Calculated properties

Within HISS, YNbN2 (space group P6_3/mmc) (+4.5% biaxial strain in (0001), no Poisson relaxation) is found to have a theoretical lowest direct band-gap energy E_dir of 1.097 eV, a strain energy E_s of 89.14 meV atom⁻¹ and an average of the two in-plane principal stresses (tension taken as positive) of 24.25 GPa.
Within HSE06, Ba8P4SO (space group C2/m) is found to have an average distance from O to its 6 nearest neighbors of 2.757 Å and an average distance from S to its 6 nearest neighbors of 2.996 Å.
Within PBEsol, BaAgZnAs2 (space group I-4m2) (on the lattice of BaCuZnAs2) is found to have a phonon-limited basal-plane resistivity at 300 K of 55.00 μΩ·cm, a phonon contribution to the c-axis resistivity at 300 K of 42.48 μΩ·cm, a λ of 0.702 and an electron mean free path (EMFP) at 300 K of 3.980 nm.
ThCr2Si2-type GdIr2Si2 was studied in LDA+U, where its average DOS within approximately ±0.4 eV of the Fermi level equals 0.345 states/eV per atom and its maximum local spin moment equals 6.933 μB.
Li2Nb2Se3S (space group P3m1) (+3% uniaxial strain along [11-20]) was studied in PBEsol (remark: without LO-TO splitting), where its highest optical phonon frequency at Γ equals 413 cm^-1.
AcCuOTe (space group P4/nmm) (+1% biaxial strain in the (001) plane) was studied in r²SCAN, where its volume per atom equals 22.0 Å3/atom.
InGa6P7 (space group I-4m2) was studied in PET-MAD-S 1.6 (machine-learned potential) (remark: without LO-TO splitting), where its highest optical phonon frequency at Γ equals 388 cm^-1.
Within HISS, Zn3GaO4 (space group I-42m) is found to have a theoretical energy band gap of 0.00 eV.
In2GaAl2P5 (space group I-4m2) (+2.25% shear deformation between [110] and [001]) was studied in vdW-DF-cx, where its theoretical energy band gap equals 1.44 eV.
YInS2 (space group R-3m) was studied in HSE06, where its formation energy per atom equals -1.56 eV/atom.
Within r²SCAN, half-Heusler ScPdSb (space group F-43m) is found to have a formation energy per atom of -1.15 eV/atom.
Within HSE06, vacancy-ordered double perovskite Cs2HfBr6 is found to have a theoretical energy band gap of 4.50 eV.